Calculated properties

## Ba3In4O9 in R32
DFT-r2SCAN results
m*_DOS (electrons): 0.28 m0
conduction band effective density of states Nc at 300 K: 3.7e+18 per cm³
energy separation between the two lowest conduction bands: 2.56 eV
effective hole mass: 2.5 m0
hole DOS mass mdh: 11 m0
hole effective density of states (Nv) at 300 K: 9.4e+20 per cm³

## CaZrO3 (calcium zirconate) in R-3, rhombohedral
DFT-r2SCAN results
m*_DOS (electrons): 11 m0
conduction band effective density of states Nc at 300 K: 9.8e+20 per cm³
energy separation between the two lowest conduction bands: 0.01 eV
effective hole mass: 4.6 m0
hole DOS mass mdh: 16 m0
hole effective density of states (Nv) at 300 K: 1.6e+21 per cm³

## ZnNaKO2 in C2/c, monoclinic
DFT-r2SCAN results
m*_DOS (electrons): 0.37 m0
conduction band effective density of states Nc at 300 K: 5.7e+18 per cm³
energy separation between the two lowest conduction bands: 2.73 eV
effective hole mass: 3.9 m0
hole DOS mass mdh: 6.6 m0
hole effective density of states (Nv) at 300 K: 4.2e+20 per cm³

## In3Dy2NdSe6 in C2/m, monoclinic
r2SCAN+rVV10 results
m*_DOS (electrons): 2.4 m0
conduction band effective density of states Nc at 300 K: 9.4e+19 per cm³
energy separation between the two lowest conduction bands: 0.21 eV
effective hole mass: 0.23 m0
hole DOS mass mdh: 0.25 m0
hole effective density of states (Nv) at 300 K: 3.1e+18 per cm³